Computed values

r2SCAN on HSE06 geometries predicts that Cl_O–V_O in α-Al2O3 [R-3c] (q = 0, S = 1/2, approximately C1 symmetry) has a net spin on all the Al atoms of 0.71 electrons, a net spin on all the Cl atoms of 0.02 electrons and a net spin on all the O atoms of 0.27 electrons. PBEsol on HSE06 geometries gives a vacancy of N in wurtzite AlN [P63mc] (charge +2, spin 1/2, about C3v symmetry) a net spin on all the Al atoms of 0.70 electrons and a net spin on all the N atoms of 0.29 electrons.